DFT results

monoclinic Pd₁₆B₃ (C2/c, #15) / r²SCAN / net magnetization: 0.0 μB/atom
orthorhombic Sr₃Sn₂O₇ (Cmcm, #63) / r²SCAN / density: 5.96 g cm⁻³ / signed distance to the hull of all other phases (positive above): 1 meV per atom / E_coh: 5.20 eV per atom
cubic PtIn₆Ga₂O₈ (Fm3̄m, #225) / r²SCAN / highest directional κ_L at 300 K (r2SCAN): 11.53 W m-1 K-1
beta-HfB₂O₅ / r²SCANh / theoretical band-gap energy: 6.0 eV